{"formula": "Mn", "sg": "Im-3m, cubic", "case": "at 10 GPa", "xc": "r²SCAN", "remark": "doubtful: it includes the strain energy of another functional's geometry", "enthalpy relative to the P63/mmc phase [meV atom⁻¹]": -79.26}